According to PBEsol ΔSCF on r²SCAN+rVV10 geometries, a surface Hf atom (bonded to 6 O, and to O of the adsorbate; 1.6 Å below the adsorbate-free surface's top heavy atom) beside reacted CO2 (turned into CH2NO2 (with NH2 from the slab, on Hf)) on aminated m-HfO2(001) with 3.8 bridging NH2/nm² and 3.8 bridging OH/nm² (adsorbed at a surface density of 0.95 × 10¹⁴ per cm²) (remark: its lab check passed, but had no case like this; the surface is metastable, as it has a lower form; other products may be lower; less sure for a transition metal in a compound) has a ΔBE(Hf 4f7/2) vs. the substrate peak of 0.27 eV.